zinc-blende Ge₀.₅Si₀.₅ [F4̄3m], substitutional phosphorus on the silicon site, ordered model, charge +1, no free-carrier scattering, 1e20 defects/cm³ by HSE06 (partly with r2SCAN force constants) + T-matrix and Boltzmann transport (remark: the same calculation in r2SCAN missed its lab check on dopants that give free carriers; the real, disordered material conducts heat much less well) => reduction in lattice thermal conductivity at 300 K 9.2 %, additional thermal resistivity at 300 K 0.76 m K/kW
alpha-Al₂O₃, substitutional silicon on the aluminum site, charge +1, no free-carrier scattering, 1e20 defects/cm³, averaged over directions by HSE06 (partly with r2SCAN force constants) + T-matrix and Boltzmann transport (remark: the same calculation in r2SCAN missed its lab check on dopants that give free carriers; the defect's scattering is probably a little low) => reduction in lattice thermal conductivity at 300 K 3.7 %, additional thermal resistivity at 300 K 1.0 m K/kW
wurtzite BeO [P6₃mc], substitutional indium on the beryllium site, charge +1, no free-carrier scattering, 1e20 defects/cm³, averaged over directions by r2SCAN + T-matrix and Boltzmann transport (remark: this method missed its lab check on dopants that give free carriers; the defect's scattering is probably a little low) => reduction in lattice thermal conductivity at 300 K 59 %, additional thermal resistivity at 300 K 4.1 m K/kW
zinc-blende SiC, substitutional tungsten on the silicon site, charge +2, no free-carrier scattering, 1e20 defects/cm³ by r2SCAN + T-matrix and Boltzmann transport (remark: this method missed its lab check on dopants that give free carriers; the defect's scattering is probably a little low) => reduction in lattice thermal conductivity at 300 K 69 %, additional thermal resistivity at 300 K 4.4 m K/kW